Compound; System; Theory; Remark; Anharmonic wavenumber ν̃_anh (Morse approximation) [cm⁻¹]
(101)-oriented alpha-cristobalite SiO2 with 4.9 Q3 Si-OH surface sites per nm²; "band of the O-H stretch of hydrogen-bonded OH bonded to Si (the 3rd highest in wavenumber of 3 such; one mode per cell) at the reacting site after the step O-H* + Si(nPr)(OMe)3 → O-Si(nPr)(OMe)2* + MeOH, in-plane cell area of 1.6 nm²"; r2SCAN+rVV10; "such values missed their lab check in r2SCAN+rVV10; the product may have lower forms; rough for a hydrogen-bonded group"; 3061
β-Si3N4(0001) (NH2: 6.0 nm⁻², NH: 6.0 nm⁻²); "band of the symmetric N-H stretch of hydrogen-bonded NH2 bonded to N (one mode per cell) at the reacting site after the step N-MoF5* + N2H4 → N-MoF4(NHNH2)* + HF (earlier: MoF6 binds at N-H and loses F as HF; one surface proton had also moved), in-plane cell area of 1.5 nm²"; r2SCAN+rVV10; "such values missed their lab check in r2SCAN+rVV10; the product may have lower forms; rough for a hydrogen-bonded group"; 3231